compound  system  method  remark  shift of the vacuum level from the unmodified surface (against the potential deep in the slab) [eV]
α-cristobalite SiO2(101) carrying 4.9 Q3 silanols per nm², with 2.5 OH per nm² exchanged for F  1.63 nm² supercell  HSE06//r²SCAN+rVV10  -  0.42
AlN(0001) having three Al–NH2 and one Al–NH3 per four top-layer Al atoms, with 1.0 Al–NH2 per nm² then converted to Al–F  1.00 nm² supercell  HSE06//r²SCAN+rVV10  the polar slab has an unscreened field  0.38
initially clean Si(100)-p(2×2) with buckled dimers after adsorption of 5.1 Br atoms per nm²  1.18 nm² supercell  RPBE//r²SCAN+rVV10  r2SCAN+rVV10 missed its lab check on level shifts  0.38
F-bearing a-HfO2 + 1.7 HF(ads)/nm² in a rearranged geometry  1.20 nm² supercell  rev-vdW-DF2//r²SCAN+rVV10  a rebuilt layer, which a real surface needn't reach; one patch of a glass that a learned potential made  -0.71
rearranged NH2- and NH-terminated amorphous Si3N4 surface at an adsorbed HF coverage of 6.9 nm⁻²  1.16 nm² supercell  RPBE//r²SCAN+rVV10  a rebuilt layer, which a real surface needn't reach; one patch of a glass that a learned potential made  0.50
initially clean rutile TiO2(110) with 7.8 O atoms per nm² each replaced by 2 F atoms  1.15 nm² supercell  r²SCAN+rVV10  a rebuilt layer, which a real surface needn't reach; sensitive to the slab's thickness  1.45
hydroxylated monoclinic ZrO2(-111) with a bridging OH coverage of 4.5 per nm², in which 0.8 OH per nm² have been replaced by Br  1.33 nm² supercell  HSE06//r²SCAN+rVV10  -  0.40
hydroxyl-terminated bixbyite In2O3(111) (3.4 bridging OH nm⁻²) with an additional 0.6 HF nm⁻² adsorbed  1.78 nm² supercell  r²SCAN+rVV10  -  0.38
initially bare Si0.5Ge0.5(100), with buckled dimers (p(2×2)), after adsorbing 4.9 F per nm²  1.23 nm² cell  rev-vdW-DF2//r²SCAN+rVV10  a rebuilt layer, which a real surface needn't reach; one random arrangement of the alloy; r2SCAN+rVV10 missed its lab check on level shifts  0.78
hydroxylated α-Al2O3(0001) (15.3 nm⁻² bridging OH) with 5.1 nm⁻² of the OH exchanged for Br  1.37 nm² supercell  r²SCAN+rVV10  a rebuilt layer, which a real surface needn't reach  3.77
bare InP(110) following chlorine adsorption, 2.7 × 10¹⁴ cm⁻² Cl added  1.47 nm² supercell  r²SCAN+rVV10  a rebuilt layer, which a real surface needn't reach; this method missed its lab check on level shifts  0.73
4H-SiC(0001), with one H on each top Si atom, after adsorbing 3.1 HCl per nm²  0.98 nm² supercell  HSE06//r²SCAN+rVV10  a rebuilt layer, which a real surface needn't reach; on the hexagonally stacked one of this polytype's two terraces; r2SCAN+rVV10 missed its lab check on level shifts  0.44